Computed values

W3S2Te2Se2 in Imm2, #44; vdW-DF-cx (remark: doubtful: it includes the strain energy of another functional's geometry); enthalpy of formation -0.50 eV per atom
FeCo4Pt6Cu in Pmm2, #25; PBEsol+DMFT; maximum dynamically screened moment of a d shell in the paramagnetic state 2.673 μB; largest instantaneous d-electron local moment 2.874 μB
Sr3Co2O4Cl2, (101)-oriented slab, about 8 Å thick; PBEsol; lattice constant a 3.863 Å; cell length b 22.84 Å; avg. NN distance rNN 2.244 Å; distance between the outermost atomic planes 7.225 Å
(0001) TaZn3 surface in P63/mmc, #194, 20.0 Å film; r2SCAN+SOC; calculated energy gap 0.00 eV
Ta2Pd3 in I4/mmm, (110) surface, 6.0 Å film; HSE06 (remark: doubtful: it includes the strain energy of another functional's geometry); surface energy 2.18 J m-2
Ti2NbCo3 in Imma, #74, neutral Ti_Nb center, 24-atom cell; r2SCAN; mean outward NN displacement Δr around the defect -0.019 Å; largest displacement of a host atom 0.161 Å
Cu2CdSiS4 in I-42m; SCAN+rVV10; hole effective mass mh* harmonically averaged over directions 0.629 mₑ
(010) Tl2HgSe2 surface in Pbam, #55, 11.4 Å film; rev-vdW-DF2; calculated energy gap 0.91 eV
ordered Mg0.875Zn0.125 in P-6m2, #187, neutral Zn_Mg center (site 1 of 3), 48-atom cell; r2SCAN (remark: doubtful); electronic DOS in a window of about ±0.4 eV centered on the Fermi energy 0.305 states/eV per atom
(100) In2BSb3 surface in I-4m2, #119, 8.5 Å film; HSEsol (remark: doubtful: it includes the strain energy of another functional's geometry); surface energy 0.45 J m-2
barium cuprate (BaCuO2) in P3121, #152, (10-10) slab, 6.5 Å film; r2SCAN; avg. NN distance rNN 1.983 Å; slab thickness between the outermost nuclei 6.291 Å; shortest interatomic contact 1.777 Å
L10 CoPt, Ca_Pt center, 1 in 16; PBEsol; substitution energy E_sub 1.28 eV